Simulation summary

Br in place of one N atom 2.4 Å below the N-terminated ε-TaN(10-11) surface was studied in rev-vdW-DF2 (remark: metastable, as the impurity lies over 1 eV lower away from the site), where its vertical offset of Br above the highest atoms of the clean substrate equals -2.29 angstrom, its off-site relaxation distance of bromine equals 0.16 angstrom, its closest bromine–tantalum contact distance equals 2.32 angstrom, its closest bromine–nitrogen contact distance equals 2.72 angstrom, its q_Bader(Br) equals -0.74 e and its maximum relaxation distance of any host atom equals 0.43 angstrom.